Calculated properties

α-cristobalite SiO$_2$(101) with a single-silanol density of 4.9 nm⁻², reaction B-O-H* + ZrCl4 → B-O-ZrCl3* + HCl (next cycle's ligand exchange; following O-H* + BCl3 → O-BCl2* + HCl and then O-BCl2* + H2O → O-BCl(OH)* + HCl and then O-BCl(OH)* + H2O → O-B(OH)2* + HCl; the grafted B is bonded to one O of the surface), calculated in a cell of 1.63 square nanometers
functional: r2SCAN+rVV10
remark: this method missed its lab check on barriers
ΔE‡ relative to the adsorbed reactants: 0.75 eV
TS energy relative to isolated reactants: -0.39 eV
ΔE‡_rev (adsorbed products → TS): 0.27 eV
overall ΔE‡ including the desorption step (greatest rise from any state to any that follows it): 1.09 eV

O vacancy near the interface of HfO2/SiO2 on Si(001) (model 2), amorphous SiO$_2$ at its second interface with HfO$_2$ (interface 3), 2.4 Å into the SiO$_2$, Si coordination 2
functional: HSE06 hybrid DFT
remark: one site in one model
net magnetic moment (spin only) in charge state +2: 0.00 μB
R$_{min}$(Si-Si) across the vacancy (charge +2): 5.21 Å

yttrium-doped wurtzite AlN (25% of cation sites) with dopants filling consecutive basal planes in turn, lowest unconstrained ferroelectric switching pathway identified for 48 f.u., Al$_{36}$Y$_{12}$N$_{48}$ supercell, zero external stress
functional: DFT-LDA
remark: not checked against measurements
barrier height for polarization switching: 37.0 meV per formula unit

RuO(cymene) adsorbed on Ru(10-15) precovered with 8.9 O per nm², 1.69 nm² cell, cymene: p-cymene
functional: rev-vdW-DF2
remark: the layer rearranges into a higher form than its reference, and a lower one may exist; the layer has a lower arrangement that the search missed; the search may have missed a lower arrangement of the layer
Bader net charge Q$_{ads}$: -0.04 e
adsorption-induced work function change: -1.05 eV
maximum harmonic vibrational wavenumber of the adsorbate: 3114 cm-1